DFT results

hybrid DFT (HSE06) gives a technetium atom occupying a hafnium lattice site in monoclinic hafnium oxide (space group P2₁/c, No. 14) (spin magnetic moments of 2 and 1 μB in charge states -1 and -2, respectively) (remark: such barriers missed their lab check, and real ones can be far lower) a classical capture barrier from the configuration-coordinate curves (electron capture at charge -1) of 0.00 eV and a Marcus capture barrier (electron capture at charge -1) of 0.00 eV.